compound & case & method & remark & result \\
\hline
SH/H-terminated Ge(100)-(2×1), one of each per dimer, with all SH groups on the same side of the dimer row & reaction S-H* + HfCl4 → S-HfCl3* + HCl (first ligand exchange), A = 1.28 nm² per surface cell & HSE06-D3(BJ)//r2SCAN+rVV10 & r2SCAN+rVV10 missed its lab check on barriers; no saddle was found & barrier height referenced to the adsorbed state 1.04 eV; overall reaction barrier, maximum energy rise from any state to a subsequent state, including product desorption 1.04 eV \\
amorphous Si3N4 with 4.3 NH2 and 4.3 NH per nm² & reaction [C2H3O2]* + Ru(acac)3 → acac* + [C2H3O2]Ru(acac)2 (Ru(acac)3 = tris(acetylacetonato)ruthenium) at a full inhibitor layer of acetic acid (bound by AcOH + NH2* → C2H3O2* + NH3; 4.3 per nm²), 1.16 nm² cell & rev-vdW-DF2//r2SCAN+rVV10 & not checked against measurements; crowded by its periodic images; from a constrained structure, not a true saddle; its edge-sharing tetrahedra may be unusually reactive; one patch of a glass that a learned potential made; the slab has a lower form & surface reaction barrier starting from the adsorbed state 4.24 eV \\
α-cristobalite SiO2(101) with 4.9 single silanols per nm² & reaction O-AlEt2* → O-Al(CH2CH2)* + C2H6 (hydrogen transfer between ligands; following O-H* + AlEt3 → O-AlEt2* + C2H6; the grafted Al is bonded to one O and one OH of the surface), 1.63 nm² cell & r2SCAN+rVV10 & not checked against measurements; a lower path may exist & E$_a$ 2.96 eV; reverse reaction barrier relative to the adsorbed product state 1.38 eV \\
H-terminated Si$_{0.5}$Ge$_{0.5}$(100)-(2×1) with one H per dimer atom & etch step (*Si)Si(OH)3 + H2O(g) + H2O(g) → *SiH + H2O(g) + Si(OH)4(g) (H2O breaking the last Si-Si back bond, with a second H2O as the proton's relay; once the site has reacted with 2 H2O), initial-state bond distances at the Si site: 1.63, 1.64 and 1.65 Å to O, 2.36 Å to another Si, with the 2.36 Å bond breaking, surface cell of 1.22 nm² & HSE06-D3(BJ)//r2SCAN+rVV10 with a ωB97M-V cluster correction & r2SCAN+rVV10 missed its lab check on barriers; one random arrangement of the alloy & E$_{act}$ (adsorbed reactants → TS) 1.03 eV; E$_{TS}$ (relative to separated reactants) 0.12 eV \\
Si(110), with one H on each top Si atom & reaction Si-H* + GeH4 → Si-GeH3* + H2, 1.25 nm² cell & HSE06-D3(BJ)//r2SCAN+rVV10 & r2SCAN+rVV10 missed its lab check on barriers & surface reaction barrier starting from the adsorbed state 2.42 eV; apparent activation energy relative to the separated reactants 2.21 eV \\
bare Ru(0001) & reaction [C4H9S]* + Hf(NO3)4 → NO3* + [C4H9S]Hf(NO3)3 at a full inhibitor layer of butanethiol (bound by BuSH → C4H9S* + ½ H2; 5.7 per nm²), 1.57 nm² cell & r2SCAN+rVV10 & not checked against measurements; from a constrained structure, not a true saddle; the adsorbed precursor is ionized, so this holds only at about one per cell & surface reaction barrier starting from the adsorbed state 3.96 eV \\
amorphous InGaZnO$_4$ with a surface OH concentration of 6.9 per nm² & reaction O-SiH3* + H2O → O-SiH2(OH)* + H2 (co-reactant's ligand exchange; following O-H* + SiH3(NiPr2) → O-SiH3* + HNiPr2; the grafted Si is bonded to one O of the surface), A = 1.16 nm² per surface cell & RPBE//r2SCAN+rVV10 & r2SCAN+rVV10 missed its lab check on barriers; a higher saddle may lie on the way; one patch of a glass that a learned potential made; the barrier may be largely the molecule's release from another site & barrier height referenced to the adsorbed state 1.19 eV; TS energy vs. separated reactants 0.99 eV; reverse reaction barrier relative to the adsorbed product state 1.20 eV \\
Mo(110) bearing 0.9 terrace I per nm² & etch step *MoI2 + *I → MoI3(g) (the Mo is an adatom, and takes I from the terrace), surface area of 1.12 nm² per cell & RPBE//r2SCAN+rVV10 & not checked against measurements & E$_a$ 0.33 eV; activation energy of the reverse reaction, measured from the adsorbed products -0.03 eV \\
NH$_2$/OH/NH-terminated amorphous Si$_2$N$_2$O (1.7, 3.4 and 3.4 groups/nm², respectively) & reaction N-H* + Si3H8 → N-SiH2(SiH3)* + SiH4, A = 1.18 nm² per cell & r2SCAN+rVV10 & this method missed its lab check on barriers; its edge-sharing tetrahedra may be unusually reactive; one patch of a glass that a learned potential made; the slab has a lower form & surface reaction barrier starting from the adsorbed state 1.73 eV; apparent activation energy relative to the separated reactants 1.15 eV \\
bare W(110) & reaction MoOCl4 → MoOCl3* + Cl* at a full inhibitor layer of 3-hexyne (bound by hexyne → C6H9* + ½ H2; 3.4 per nm²), 1.48 nm² cell & optB88-vdW//r2SCAN+rVV10 & not checked against measurements; its electronic state is in doubt; the adsorbed precursor is ionized, so this holds only at about one per cell & surface reaction barrier starting from the adsorbed state 1.28 eV \\
amorphous Al$_2$O$_3$ (7.2 OH/nm²) & etch step *Al + *OH + HF(g) + H2O(g) → *Al-F + H2O(g) + H2O(g) (HF turning OH into H2O, with H2O as the proton's relay), surface area of 1.11 nm² per cell & ωB97M-V//r2SCAN+rVV10 & not checked against measurements; a lower path may exist; one patch of a glass that a learned potential made; the surface is metastable, as it has a lower form & E(TS) − E(adsorbed state) 0.44 eV; E$_{TS}$ relative to the separated reactants -0.99 eV; activation energy of the reverse reaction, measured from the adsorbed products 0.45 eV \\
OH-terminated amorphous Ta$_2$O$_5$ (4.7 OH nm⁻²) & reaction O-H* + Ru(C6H6)(chd) → O-Ru(chd)(C6H6·H)* (Ru(C6H6)(chd) = (benzene)(1,3-cyclohexadiene)ruthenium), A = 1.27 nm² per cell & HSE06-D3(BJ)//r2SCAN+rVV10 & r2SCAN+rVV10 missed its lab check on barriers; a lower path may exist; one patch of a glass that a learned potential made; the slab has a lower form & surface reaction barrier starting from the adsorbed state 1.66 eV; apparent activation energy relative to the separated reactants 0.17 eV \\
OH-terminated amorphous HfO$_2$ (6.7 OH nm⁻²) & reaction OH* + FC6H4NH2 → C6H5FN* + H2O, A = 1.19 nm² per cell & rev-vdW-DF2//r2SCAN+rVV10 & r2SCAN+rVV10 missed its lab check on barriers; a lower path may exist; one patch of a glass that a learned potential made & surface reaction barrier starting from the adsorbed state 1.01 eV; apparent activation energy relative to the separated reactants -0.18 eV \\
clean (001) surface of silicon with 2×1 periodicity & reaction C (second layer) + Si (top layer) → C (top layer) + Si (second layer) (direct exchange between the top two layers; the two bonded atoms swap places directly, with no adatom or vacancy to help), A = 2.36 nm² per surface cell & r2SCAN+rVV10 & not checked against measurements; a bare dimer is flat rather than buckled in some state; a structure isn't fully relaxed; its electronic state is in doubt & E$_a$ (relative to an intermediate) 1.84 eV; reverse activation energy from an intermediate 2.33 eV; max(E$_j$ − E$_i$) over all states i and later states j of the reaction path 1.84 eV \\
bare C54-TiSi2(001) & reaction Hf(NMe2)4 → C8H23HfN4* + H* (by C-H scission; Hf(NMe2)4 = tetrakis(dimethylamido)hafnium), 1.57 nm² cell & optB88-vdW//r2SCAN+rVV10 & r2SCAN+rVV10 missed its lab check on barriers; the slab has a lower form & surface reaction barrier starting from the adsorbed state 1.03 eV; apparent activation energy relative to the separated reactants -2.30 eV \\
TiN(100) (clean surface) & reaction hexyne → C6H9* + H* (by C-H scission, with the H going to the surface's N; hexyne = 3-hexyne), A = 1.16 nm² per cell & rev-vdW-DF2//r2SCAN+rVV10 & r2SCAN+rVV10 missed its lab check on barriers & surface reaction barrier starting from the adsorbed state 1.04 eV; apparent activation energy relative to the separated reactants 0.29 eV \\
Si$_{0.75}$Ge$_{0.25}$(001) 2×1, H-covered, strained to Si, −1.0% & reaction H* + H* → H2(g) (recombinative desorption) at the two atoms of one dimer (Ge-H and Ge-H), A = 2.36 nm² per surface cell & HSE06-D3(BJ)//r2SCAN+rVV10 & r2SCAN+rVV10 missed its lab check on barriers; one random arrangement of the alloy & E$_a$ 2.28 eV; reverse reaction barrier relative to the adsorbed product state 0.88 eV \\
organosilicate glass (SiCOH) with CH2 as a quarter of its bridges (modelled as Si32C16O48H32) & reaction Si-O + HCl → Si-Cl + H-O of one molecule with one Si-O bond, at the bond with the lowest transition state found & r2SCAN on r2SCAN+rVV10 geometries & barely checked against measurements; the glass is a bond-switching model; probably about 0.2 eV too low, to judge by coupled cluster on molecules; the attacked bond doesn't fully break & ΔE‡ relative to the molecule's lowest minimum beside the bond 1.37 eV \\
hydroxylated wurtzite ZnO(0001) with 5.6 bridging OH/nm² & reaction O-H* + Hf(NEtMe)4 → O-Hf(NEtMe)3* + HNEtMe (first ligand exchange), A = 1.08 nm² per surface cell & RPBE//r2SCAN+rVV10 & r2SCAN+rVV10 missed its lab check on barriers; crowded by its periodic images; other bonds change too; the polar slab has an unscreened field & E$_a$ (relative to the path's starting point) 0.31 eV; TS energy vs. separated reactants 0.55 eV; reverse reaction barrier relative to the adsorbed product state 0.75 eV \\
sp²-hybridized amorphous BN & reaction B-N + NH3 → B-NH2 + H-N of one molecule with one B-N bond, typical-bond average, N = 3 & r2SCAN on r2SCAN+rVV10 geometries & barely checked against measurements; the glass is a bond-switching model; probably about 0.2 eV too low, to judge by coupled cluster on molecules; at some sites the attacked bond doesn't fully break; at some sites it includes the molecule's move from another atom, where it may react more easily; at some sites the molecule is no longer intact at the start & ΔE‡ relative to the molecule's lowest minimum beside the bond 1.93 eV \\